Calculated properties

According to r²SCAN, Ag2MgSiTe3S (space group Cm, No. 8) has a bulk modulus of 46 GPa.